Computed values

Calculations on CoCp(CO)2 adsorbed on dried amorphous SiO2, with strained, exposed Si and 1.4 free OH per nm² (coverage 0.69 per nm², intact) with r²SCAN+rVV10 (remark: one small patch, and a learned potential made the glass; the surface is metastable, as it has a lower form; at best metastable, as a reacted form is lower in r2SCAN+rVV10) yield a Bader net charge on the adsorbed molecule or its fragments of 0.28 e and a vacuum-level change caused by the adsorbate of -1.06 eV.
Calculations on CHCHC adsorbed on the Mo(110) surface with rev-vdW-DF2 yield a net adsorbate charge (Bader partitioning of the electron density) of -1.57 e, an adsorption-induced work function change at a coverage of one adsorbate per 1.12 nm² of -0.34 eV and a highest harmonic vibrational frequency of the adsorbate of 2976 cm^-1.
Calculations on CH2CHCCH2O adsorbed on the Ru(10-11) surface with rev-vdW-DF2 yield a net adsorbate charge (Bader partitioning of the electron density) of -1.00 e, an adsorption-induced work function change at a coverage of one adsorbate per 0.93 nm² of -0.72 eV and a highest harmonic vibrational frequency of the adsorbate of 2992 cm^-1.